| Compound | Symmetry | System | Method | Remark | Result |
|---|---|---|---|---|---|
| Sc6Sn2C | P-3m1 | - | MACE-MPA-0 (machine-learned potential) | - | lowest optical-branch frequency at the BZ center (negative for an imaginary mode) 92.73 cm⁻¹ |
| SnGeSiO6 | P312 | - | revPBE0 | without LO-TO splitting | highest optical phonon frequency at Γ 790 cm⁻¹ |
| rhombohedral CaZn3S2Se2 | R3m, rhombohedral | - | DD-r2SCANH | - | calculated minimum direct energy gap 2.825 eV |
| hexagonal SrMgGa4 | P-6m2, hexagonal | - | r2SCAN | - | average volume per atom 21.2 Å³ per atom |
| tetragonal TiMnSb | P4/nmm, tetragonal | - | PBEsol | - | D(E) averaged from about 0.2 eV below to about 0.2 eV above EF 0.582 states/eV per atom |
| rhombohedral KSc2BiO6 | R3, rhombohedral | at 8 GPa | r2SCAN | - | cell parameter a 5.511 Å; c 14.54 Å; calculated density 5.652 g/cm3; average nearest-neighbour interatomic distance 2.088 Å; average nearest-neighbor distance at the 6-coordinate K site 2.634 Å |
| rhombohedral Ca2Rh3Ni | R-3m, rhombohedral | +1% uniaxial strain along [1-100] | PBEsol | - | calculated Eg 0.00 eV |
| rhombohedral HfNbC2 | R3m, rhombohedral | - | MS2 | doubtful: it includes the strain energy of another functional's geometry | formation energy -0.54 eV per atom |
| MnBiSbO6 | P312 | - | SCAN | - | D(E) averaged from about 0.4 eV below to about 0.4 eV above EF 0.135 states/eV per atom; DOS spin polarization near EF 92.19 %; maximum local spin moment 4.512 μB |
| rhombohedral Sr2BiI | R-3m, rhombohedral | - | evGW0@r2SCAN | - | calculated minimum direct energy gap 1.948 eV |
| orthorhombic TaVAl | Imma, orthorhombic | - | LDA | - | formation energy -0.20 eV per atom |
| cubic LaCd2 | Fd-3m, cubic | - | HSE06 | - | D(E) averaged from about 0.2 eV below to about 0.2 eV above EF 0.501 states/eV per atom |
| monoclinic Ba2Ag5SbSe5S | Cm, monoclinic | - | HSE06 | - | me* 0.50 mₑ |
| rhombohedral CdAlAsS | R3m, rhombohedral | - | r2SCAN | - | calculated density 4.288 g/cm3; average nearest-neighbour interatomic distance 2.400 Å; cell parameter a 4.056 Å; c 20.09 Å; average nearest-neighbor distance at the 4-coordinate Al site 2.416 Å |
| monoclinic Pb2Zn2SeSTe2 | Pm, monoclinic | - | PBEsol | - | bulk modulus B 43 GPa |
| Pb2TiNbO6 | P4/mmm | -1% biaxial strain in the (001) plane | HSE06 | - | calculated Eg 0.00 eV |